compound & space group & method & bulk elastic modulus [GPa] \\
\hline
Zr$_{3}$CuPtNiAl$_{3}$ & P$\bar{6}$ & PBEsol & 148 \\
SrPd$_{2}$Al$_{3}$ & P6/mmm & HSE06 & 92 \\
AsSe3S2F & P1 & r2SCAN+D3(BJ) & 14 \\
Sc6Zn2AlIn3 & I4mm & PET-MAD-S 1.6 (machine-learned potential) & 68 \\
BaCa$_{2}$Sb$_{2}$ & P$\bar{3}$m1 & PET-OMAD-S (machine-learned potential) & 31 \\
ScPd$_{2}$Sb & I4/mmm & PBEsol & 136 \\
Cs$_{2}$Au$_{2}$ZnHgTe$_{4}$ & C222 & PBEsol & 17 \\
MnPtNi2N & P4/mmm & PBEsol & 241 \\
AlGa$_{3}$P$_{2}$AsSb & Pmm2 & GFN1-xTB (tight binding) & 64 \\
HfCu$_{2}$Zn & Fm$\bar{3}$m & WC & 153 \\
Au$_{3}$TaSe$_{2}$Te$_{2}$ & Cmm2 & PET-OMAD-S (machine-learned potential) & 29 \\
MgCd$_{2}$STe$_{2}$ & Cm & PBEsol & 45 \\
Hg$_{4}$RhNi & I4/mmm & PBEsol & 105 \\
CsRbCu4V2S8 & Pm & PBEsol & 25 \\
Ga$_{5}$P$_{4}$As & R3m & SevenNet-0 (machine-learned potential) & 70 \\
Zn$_{7}$S$_{2}$Se$_{3}$Te$_{2}$ & R3m & PET-OMAD-S (machine-learned potential) & 60 \\